{"formula": "layered hexagonal (held flat) GaN with Sc on 50% of the cation sites", "case": "clamped to the wurtzite phase's (0001) plane at 0% biaxial strain, one quasi-random Ga24Sc24N48 cell", "xc": "r2SCAN+rVV10", "remark": "not checked against measurements", "energy relative to the wurtzite film [meV per formula unit]": 172.9}
{"formula": "RhF3", "sg": "R-3c", "xc": "rev-vdW-DF2", "shortest F-F distance [Å]": 2.797, "shortest F-Rh distance [Å]": 1.994}